Crystal  Space group  Theory  Remark  Result
Sc2O2S  P-3m1  MVS  -  directionally averaged hole effective mass (harmonic mean) 0.745 mₑ
NaMgBN2  I-4m2  OFR2  -  directionally averaged hole effective mass (harmonic mean) 1.430 mₑ
YAuOSe  Cmme  rMS-RPBEl  -  directionally averaged hole effective mass (harmonic mean) 0.258 mₑ
Sr2TiGeO6  Fm-3m  SOGGA  doubtful  directionally averaged hole effective mass (harmonic mean) 1.036 mₑ
InAl4P4Sb  R3m  optB88-vdW  -  directionally averaged hole effective mass (harmonic mean) 0.281 mₑ
HgBe2ZnS2Se2  Cmm2  PBEsol  -  directionally averaged hole effective mass (harmonic mean) 0.318 mₑ; GH 33.09 GPa; polycrystalline Young's modulus (Hill) 86.39 GPa; maximum phonon frequency at Γ (simulation cell) 513.8 cm^-1; enthalpy of mixing ΔH_mix from the Cmm2 end members HgZn3S2Se2 and HgBe3S2Se2 1.523 meV/atom; VRH Poisson's ratio 0.305
Ti2Ru3Bi2  R3m  r2SCAN  -  directionally averaged hole effective mass (harmonic mean) 0.487 mₑ
Ru4As6BiP  Cm  r2SCAN-L  doubtful  directionally averaged hole effective mass (harmonic mean) 0.308 mₑ
Y2AlInI8  P-1  r2SCAN+SOC  -  directionally averaged hole effective mass (harmonic mean) 0.420 mₑ
CsRbAs2F8  C2  MS0  doubtful  directionally averaged hole effective mass (harmonic mean) 7.520 mₑ
Li2CdSiSeSTe2  Cm  TASK  doubtful  directionally averaged hole effective mass (harmonic mean) 0.716 mₑ
AgCuZnTiSe4  I-4  PBEsol  -  directionally averaged hole effective mass (harmonic mean) 0.827 mₑ